DFT results

[MACE-MPA-0 (machine-learned potential)] Ni2Fe (No. 164) (remark: without LO-TO splitting): highest Γ-point phonon frequency = 260 cm^-1
[WC] A15 SnV3, -1.5% biaxial strain in the (111) plane, other dimensions held (remark: doubtful: the average over energy may be far from the value at the Fermi level itself, and can even change the other way): density of states within about 0.2 eV of the Fermi energy = 1.579 states/eV per atom
[HSE06] Pt4Si (No. 129): density of states within about 0.2 eV of the Fermi energy = 0.310 states/eV per atom
[HSE06] FeSc2Mg (No. 123), +1% biaxial strain in the (001) plane: strain energy = 1.732 meV per atom, avg. in-plane stress (+ = tension) = 1.554 GPa
[r2SCAN] Sn4Pd (No. 68), +3% biaxial strain in the (001) plane, other dimensions held: avg. in-plane stress (+ = tension) = 3.322 GPa
[rSCAN] CsIBr6 (No. 148): theoretical lowest direct bandgap = 1.890 eV
[rev-vdW-DF2] TiMoSSe3 (No. 6): atomic volume = 20 Å³ per atom
[PBEsol+DMFT] CoFeMn3Ge3 (No. 182): long-time d-shell moment in the paramagnet (maximum over sites) = 2.705 Bohr magnetons, maximum instantaneous local moment of a d shell = 3.088 Bohr magnetons
[r2SCAN] PtCoSi (No. 129), -2.25% uniaxial strain along [001]: a-axis length = 3.608 Å, c lattice constant = 5.773 Å, calculated density = 12.46 g cm⁻³, mean nearest-neighbour (NN) spacing = 2.280 Å, d_min(Si–first shell) = 2.250 Å, longest center-to-vertex distance in the Si coordination polyhedron = 2.658 Å
[r2SCAN] MoTaN2 (No. 25), Pmm2 order with 17% unlike pairs: atomic volume = 10 Å³ per atom
[MACE-MPA-0 (machine-learned potential)] ordered NaIn0.5Ga0.5Se2 (No. 38): GH = 6.16 GPa, E_VRH = 17.36 GPa, isotropic Poisson ratio (VRH) = 0.409, longitudinal wave velocity of the polycrystalline aggregate = 3.226 km/s, polycrystalline transverse sound velocity = 1.265 km/s, Debye temperature from elastic constants = 138.2 K
[mBEEF] Ba2Sc2O5 (P4/mmm): atomic volume = 16 Å³ per atom
[PBEsol] ordered W0.75Mo0.25N (No. 25): atomic volume = 10 Å³ per atom
[r2SCAN+D3(BJ)] HfSHCl (R3m): theoretical lowest direct bandgap = 2.840 eV
[BLYP+D3(BJ)] Ga2MgTe4 (No. 5) (remark: doubtful: it includes the strain energy of another functional's geometry): energy relative to the ordered I-42m structure = -9.590 meV per atom
[HSE06] MgCa3C4N8 (No. 166): second-order elastic constant C13 = 53.83 GPa, second-order elastic constant C33 = 237.5 GPa, second-order elastic constant C44 = 10.65 GPa, isotropic Poisson ratio (VRH) = 0.352